* RaCu2O4 (radium copper oxide) [No. 65]: r2SCAN+U density 5.96 g/cm³, energy above competing phases -32 meV/atom
* BiHgSe (bismuth mercury selenide) [No. 164]: r2SCAN+rVV10 density 8.37 g/cm³, energy above competing phases 182 meV/atom, cohesive energy 2.06 eV/atom, states at Fermi level 0.09 per eV per atom
* Bi4Sc2In6Ga4O21 [No. 8]: r2SCAN density 7.14 g/cm³, energy above competing phases 93 meV/atom, cohesive energy 4.70 eV/atom, states at Fermi level 0.05 per eV per atom
* TiTa5C6 (titanium tantalum carbide) [No. 12]: r2SCAN density 12.94 g/cm³, energy above competing phases 0 meV/atom, cohesive energy 8.29 eV/atom, states at Fermi level 0.31 per eV per atom